Calculated properties

PBE0-D3(BJ) run on gas-phase reaction InH2(SiH3) → InH + SiH4 (remark: not checked against measurements) finished: single-step entropy of activation, ΔS‡, at 298 K and 1 bar = -20 J/(mol K)
ωB97X-D3(BJ) (ωB97X-V for some structures) run on vapor-phase ligand metathesis of WHBr4 with SiH4 giving WH2Br3 and SiH3Br finished: entropy of the doublet transition state relative to the separated reactants at 298 K and 1 bar = -152.1 J/(mol K), zero-point energy correction to the activation enthalpy from separated reactants (doublet pathway) = 5.9 kJ/mol
ωB97X-D3(BJ) run on gas-phase ligand exchange CpRu(CO)2Et + SiH(CH3)3 → CpRu(CO)2H + Si(CH2CH3)(CH3)3 finished: entropy of activation at 298 K and 1 bar (singlet pathway, from separated reactants) = -192.0 J/(mol K), ΔE_ZPE (singlet TS minus separated reactants) = 3.0 kJ/mol
ωB97X-D3(BJ) run on the gas-phase protolysis Ni(CH2CHCH2)Cp + CH3SH → Ni(CH2CHCH2)(CH3S) + CpH finished: entropy of activation at 298 K and 1 bar (singlet pathway, from separated reactants) = -168.7 J/(mol K), ΔE_ZPE (singlet TS minus separated reactants) = -4.1 kJ/mol
ωB97X-D3(BJ) run on gas-phase reaction Hf(CH3CH(CH3)O)4 + SiH3NHSiH3 → Hf(CH3CH(CH3)O)3(N(SiH3)2) + CH3CH(CH3)OH, second reactant: a molecular model of an imide bridge; surface modeled: silicon nitride finished: entropy of activation at 298 K and 1 bar (singlet pathway, from separated reactants) = -236.2 J/(mol K), ΔE_ZPE (singlet TS minus separated reactants) = -0.8 kJ/mol
ωB97X-D3(BJ) run on gas-phase reaction Ru(C2H5)Cp(CO)2 + Si(CH3)(OSiH3)3 → Ru(CH3)Cp(CO)2 + Si(OSiH3)3(CH2CH3), second reactant: a molecular model of a methyl; surface modeled: a low-k organosilicate finished: entropy of activation at 298 K and 1 bar (singlet pathway, from separated reactants) = -224.6 J/(mol K), ΔE_ZPE (singlet TS minus separated reactants) = 0.0 kJ/mol
ωB97X-D3(BJ) run on addition reaction WO2Cl2 + HBr → WO(OH)BrCl2 in the gas phase finished: entropy of activation at 298 K and 1 bar (singlet pathway, from separated reactants) = -146.4 J/(mol K), ΔE_ZPE (singlet TS minus separated reactants) = -0.3 kJ/mol
ωB97X-D3(BJ) run on gas-phase protolysis MoHCp(CO)3 + HCOOH → MoH(HCOO)(CO)3 + CpH finished: entropy of activation at 298 K and 1 bar (singlet pathway, from separated reactants) = -174.0 J/(mol K), ΔE_ZPE (singlet TS minus separated reactants) = -10.7 kJ/mol
ωB97X-D3(BJ) run on gas-phase protolysis Ir(acac)(cod) + (CH3)2NNH2 → Ir(CH3N(CH3)NH)(cod) + Hacac, Hacac: acetylacetone (enol), acac: acetylacetonate, cod: 1,5-cyclooctadiene finished: entropy of activation at 298 K and 1 bar (singlet pathway, from separated reactants) = -190.3 J/(mol K), ΔE_ZPE (singlet TS minus separated reactants) = -1.6 kJ/mol
ωB97X-D3(BJ) run on gas-phase protolysis Nb((CH3)3CN)(N(CH3)2)3 + H2O2 → Nb((CH3)3CN)(N(CH3)2)2(OOH) + HN(CH3)2 finished: entropy of activation at 298 K and 1 bar (singlet pathway, from separated reactants) = -183.2 J/(mol K), ΔE_ZPE (singlet TS minus separated reactants) = 1.3 kJ/mol
ωB97X-D3(BJ) run on gas-phase conversion of WOF4 to WO(PH2)F3 via protonolysis by PH3 with release of HF finished: entropy of activation at 298 K and 1 bar (singlet pathway, from separated reactants) = -149.4 J/(mol K), ΔE_ZPE (singlet TS minus separated reactants) = 0.0 kJ/mol
ωB97X-D3(BJ) run on the gas-phase protolysis Co(CH2CHCH2)(CO)3 + H2O2 → Co(OOH)(CO)3 + CH3CHCH2 finished: ΔS‡(298 K, 1 bar) from separated reactants on the triplet surface = -118.9 J/(mol K), ΔZPE‡ relative to separated reactants (triplet path) = -20.7 kJ/mol